Within r2SCAN+U, a random alloy of NiW0.25Mo0.75O4 [P2/c, monoclinic] is found to have an enthalpy of formation of -1.8 eV/atom.